We ran PBEsol on a two-dimensional structure of Bi2S3 (on the lattice of Bi2Se3) and found that its calculated minimum direct energy gap is 1.262 eV.
We ran PBE0@PBE on Ga2O3 (R-3) (+2.4% uniaxial strain along [0001], other dimensions held) and found that its calculated minimum direct energy gap is 5.161 eV. Experiment gives unstrained Ga2O3 (β, C2/m) a smallest direct gap of 4.9 eV (ARPES).